Task: estimate the r2SCAN result for Cd$_{3}$Se$_{2}$Te [P3m1, no. 156] ((0001) in-plane biaxial strain of +3%).
Answer: E$_{strain}$ 12.90 meV/atom and average of the two in-plane principal stresses (tension taken as positive) 2.163 GPa

Task: estimate the HSE06 result for NiAg$_{2}$Cu$_{3}$ [P2/m, no. 10].
Answer: calculated energy gap 0.0 eV

Task: estimate the r2SCAN result for Nb3Mo2WB6 [C2].
Answer: average distance from the Nb site to its 7 nearest neighbors 2.401 angstrom

Task: estimate the r2SCAN result for Mg$_{2}$Zr$_{2}$Ga [I4/mmm, no. 139].
Answer: mean atomic volume 21 Å^3/atom

Task: estimate the HSE06 result for GaAl$_{3}$N$_{3}$As [P3m1, no. 156].
Answer: mean atomic volume 13 Å^3/atom

Q: What does PBEsol give for Sc$_{2}$SiSe [R$\bar{3}$m, no. 166]?
A: The mean atomic volume is 20 Å^3/atom.

Q: What does HSE06 give for PtAg$_{3}$ [P4/mmm, no. 123]?
A: The formation energy from the elements is 0.0 eV per atom.

Q: What does PBEsol give for YAuInAl$_{4}$ [P4/mmm, no. 123] (with the lattice vectors of YRhInAl$_{4}$)?
A: The electron-phonon resistivity at 300 K is 21 uOhm cm.

Q: What does r2SCAN+D3(BJ) give for C$_{5}$N$_{4}$ [R3c, no. 161] (external pressure of 2 GPa) (remark: without LO-TO splitting)?
A: The top zone-centre optical mode is 2377 cm-1.

Task: estimate the PBEsol result for Ba2AlNbO6 [Fm-3m] (remark: doubtful).
Answer: electron effective mass 0.97 m_0

Task: estimate the LDA result for rutile tin(IV) oxide [P4$_{2}$/mnm, no. 136] ((100) in-plane biaxial strain of +2%).
Answer: calculated energy gap 0.5 eV
When unstrained SnO2 (tetragonal, P42/mnm) is measured, the band gap is 3.6 eV.

Q: What does EAM (force field) give for WCuAl$_{4}$ [P4/mmm, no. 123] (remark: doubtful: it relaxed to a cell whose proportions differ from the given one's by over 8%)?
A: The elastic stiffness coefficient c$_{11}$ is 49.26 GPa, the elastic stiffness coefficient c$_{12}$ is 101.9 GPa, the elastic stiffness coefficient c$_{13}$ is 66.55 GPa, the elastic stiffness coefficient c$_{33}$ is 84.92 GPa and the elastic stiffness coefficient c$_{44}$ is 16.16 GPa.

Task: estimate the PBEsol result for SrCaPt$_{3}$Zn [R3m, no. 160].
Answer: mean atomic volume 19 Å^3/atom

Q: What does PBEsol give for Pd$_{3}$Cu [I4/mmm, no. 139]?
A: The product of resistivity and electron mean free path along the c direction is 9.325 10⁻¹⁶ Ω m².

Task: estimate the SevenNet-0 (machine-learned potential) result for potassium hexafluoroiodate(V) [R$\bar{3}$, no. 148] (remark: doubtful).
Answer: G$_{Hill}$ 3.65 GPa, Young's modulus (Voigt–Reuss–Hill average) 10.17 GPa, elastic stiffness coefficient c$_{11}$ 19.10 GPa, elastic stiffness coefficient c$_{12}$ 17.47 GPa, elastic stiffness coefficient c$_{13}$ 8.04 GPa and elastic stiffness coefficient c$_{33}$ 36.50 GPa

Q: What does r2SCAN give for TaVO5 [P-1]?
A: The calculated smallest valence-to-conduction band gap at the same k-point is 2.190 eV.

Task: estimate the HSE06+D3(BJ) result for Zn$_{3}$InAlS$_{6}$ [R3m, no. 160].
Answer: formation energy from the elements -1.0 eV per atom

Task: estimate the PET-MAD-S 1.6+D3(BJ) (machine-learned potential) result for Rb$_{2}$AgCl$_{7}$ [I4/mmm, no. 139].
Answer: mean atomic volume 29 Å^3/atom

Task: estimate the PBEsol result for BaPtSnGe2 [I4mm].
Answer: mean atomic volume 23 Å^3/atom

Task: estimate the PBEsol result for MgPt$_{6}$Pd [Fm$\bar{3}$m, no. 225].
Answer: bulk elastic modulus 242 GPa

Task: estimate the PET-MAD-S 1.6 (machine-learned potential) result for Pt$_{2}$CuAl [Fm$\bar{3}$m, no. 225] (remark: without LO-TO splitting).
Answer: top zone-centre optical mode 267 cm-1

Q: What does PBEsol give for NaLi$_{2}$Sb [Amm2, no. 38]?
A: The formation energy from the elements is -0.5 eV per atom.

Task: estimate the PBEsol result for Sc$_{2}$Ru$_{3}$Ir [R$\bar{3}$m, no. 166].
Answer: lowest zone-center optical phonon frequency (negative if imaginary) 71.27 cm-1

Task: estimate the HSE06 result for GeSO [Cm, no. 8].
Answer: calculated energy gap 2.0 eV